Calculated properties

CaPb₂SnTe₄ (P2/m) by SevenNet-l3i5 (machine-learned potential) => formation energy from the elements -0.7 eV/atom